First-principles data

The (100) surface of Ga15PN16 (space group Im-3m) was studied in r2SCAN meta-GGA, where its surface energy γ equals 0.75 J m-2.
Within r2SCAN meta-GGA, a (100)-oriented AgSi29N40 surface (space group P1, triclinic) (remark: may be polar) is found to have a surface energy γ of 2.23 J m-2.
Within r2SCAN meta-GGA, a (001)-oriented Nb4Mo3Ru surface (space group Pmmm, orthorhombic) is found to have a surface energy γ of 2.65 J m-2.
Within r2SCAN meta-GGA, a (14-50)-oriented La3Pd4 surface (space group R-3, rhombohedral) is found to have a surface energy γ of 0.94 J m-2.
Within r2SCAN meta-GGA, a (10-10)-oriented SrNi2Ir3 surface (space group P6/mmm, hexagonal) (spin-paired calculation) is found to have a surface energy γ of 1.96 J m-2.
a (111)-oriented Ba3SrRu2O9 surface (space group C2/c, monoclinic) was studied in r2SCAN+rVV10 (remark: may be polar), where its surface energy γ equals 1.16 J m-2.
a (11-1)-oriented MoIn3Al8Sb12 surface (space group P1, triclinic) was studied in r2SCAN+rVV10, where its surface energy γ equals 0.71 J m-2.
Within r2SCAN meta-GGA, a (101)-oriented Zr4PdGa surface (space group I422, tetragonal) is found to have a surface energy γ of 1.75 J m-2.